Calculated properties

An O atom (bonded to 2 In and 2 Zn; 3.68 Å from the defect) at interstitial H (charge +1; as a hydroxyl; nearest metals Zn at 2.3 Å, Zn at 2.3 Å, Zn at 2.6 Å, Zn at 2.9 Å and In at 3.0 Å) in amorphous oxide of In and Zn in the atomic ratio 1:1 was studied in DFT-r2SCAN (remark: such values missed their lab check; a learned potential made the glass), where its ¹⁷O quadrupole coupling constant (C_Q) equals -2.26 MHz and its EFG asymmetry parameter η equals 0.82.
The complex formed by a vacancy on the boron sublattice and a nitrogen-on-boron antisite defect in h-boron nitride (at the measured lattice, charge -2, spin 1/2, about C1 symmetry, nucleus: N with 3 N at 1.29 to 1.42 Å, part of the defect and with the most spin) was studied in DFT-HSE06, where its principal component of A(¹⁴N) with the smallest absolute value equals 6.58 MHz, its ¹⁴N principal hyperfine coupling constant (middle by magnitude) equals 6.99 MHz, its principal ¹⁴N hyperfine coupling constant of largest magnitude equals 85.7 MHz and its core-polarization correction to the ¹⁴N Fermi-contact hyperfine coupling equals -27.2 MHz.